First-principles data

gas-phase reaction Sb(iPr)3 → SbH(iPr)2 + propene by ωB97M-V//PBE0-D3(BJ) (remark: not checked against measurements) -> reaction enthalpy at 298 K 91.1 kJ/mol, Gibbs energy of reaction at 298 K and 1 bar 36 kJ/mol, Gibbs energy of reaction at 500 K and 1 bar -2 kJ/mol, Gibbs energy of reaction at 700 K and 1 bar -39 kJ/mol
gas-phase reaction AlH(CH3)I → Al(CH3) + HI by ωB97M-V//PBE0-D3(BJ) (remark: this method missed its lab check) -> reaction enthalpy at 298 K 253.8 kJ/mol
the gas-phase reaction Ti(N(CH3)2)2Cl2 → Ti(N(CH3)2)Cl2 + N(CH3)2 by r²SCAN-D4//PBE0-D3(BJ) (remark: not checked against measurements) -> reaction enthalpy at 298 K 311.7 kJ/mol
gas-phase silylation Ir(acac)(cod) + SiH4 → Ir(SiH3)(cod) + Hacac, Hacac: acetylacetone (enol), acac: acetylacetonate, cod: 1,5-cyclooctadiene by r²SCAN-D4//ωB97X-D3(BJ) (remark: not checked against measurements) -> reaction enthalpy at 298 K 161.9 kJ/mol
gas-phase reaction GeMe4 + HF → GeMe3F + CH4 by r²SCAN-D4//PBE0-D3(BJ) -> reaction enthalpy at 298 K -105.3 kJ/mol
the gas-phase protolysis Al(CH3)2Cl + HI → Al(CH3)2I + HCl by PW6B95-D3(BJ)//ωB97X-D3(BJ) -> reaction enthalpy at 298 K 12.7 kJ/mol
the gas-phase reaction ZnHI → Zn + HI by ωB97M-V//PBE0-D3(BJ) (remark: not checked against measurements) -> reaction enthalpy at 298 K 131.7 kJ/mol, Gibbs energy of reaction at 298 K and 1 bar 101 kJ/mol, Gibbs energy of reaction at 500 K and 1 bar 80 kJ/mol, Gibbs energy of reaction at 700 K and 1 bar 60 kJ/mol
gas-phase reaction Mo((CH3)3CN)2(N(CH3)2)2 → Mo(CH3C(CH3)N)((CH3)3CN)(N(CH3)2)2 + CH3 by ωB97M-V//PBE0-D3(BJ) (remark: not checked against measurements) -> reaction enthalpy at 298 K 258.2 kJ/mol
gas-phase reaction MoF6 + SiH4 → MoHF5 + SiH3F by ωB97M(2)//PBE0-D3(BJ) (remark: not checked against measurements) -> reaction enthalpy at 298 K 9.1 kJ/mol
gas-phase oxidative addition Ru(C2H5)Cp(CO) + HI → RuH(C2H5)CpI(CO) by ωB97M-V//ωB97X-D3(BJ) (remark: this method missed its lab check on transition metals' reaction enthalpies; a species has a lower, rearranged form) -> reaction enthalpy at 298 K -80.1 kJ/mol, Gibbs energy of reaction at 100 °C and 1 bar -23.6 kJ/mol, Gibbs energy of reaction at 200 °C and 1 bar -8.1 kJ/mol, Gibbs energy of reaction at 300 °C and 1 bar 7.3 kJ/mol, Gibbs energy of reaction at 400 °C and 1 bar 22.6 kJ/mol
the gas-phase reaction AlClF2 → AlClF + F by PBE0-D3(BJ) (remark: not checked against measurements) -> reaction enthalpy at 298 K 615.3 kJ/mol, reaction entropy at 298 K and 1 bar 143 J/(mol K)
gas-phase reaction CH3CH2CH2CH2CH3 → CH3CH2CH2 + C2H5 by rev-vdW-DF2//PBE0-D3(BJ) -> reaction enthalpy at 298 K 356.4 kJ/mol